Calculated properties

| Crystal | Symmetry | System | Theory | IP [eV] | observed |
|---|---|---|---|---|---|
| Al2Ca2HMnO13Si3 (001) | P21/m | terminated by Ca (out of CaO) over 2 O, 2 O (out of O2H), SiO, Si, Mn, O, CaO, O, O, Si, 2 O, 2 Al, 2 O, Si, O, O, CaO, O, Mn, Si, SiO, O2H, 2 O, O, CaO and 2 Al, from the bulk band edges | HSE06 | 6.71 | - |
| double perovskite Ba2MgO6Te (100) | - | terminated by MgTeO4 over O, from the bulk band edges | r2SCAN | 6.40 | - |
| O2Si (100) | C2/c | terminated by SiO over O, from the bulk band edges | HSE06 | 10.93 | O2Si (amorphous): ionisation energy 9.4 eV |
| CaNiCoF6 | P42nm | (100) surface, ending in 2 F over F, from the bulk band edges | r²SCAN+U | 7.71 | - |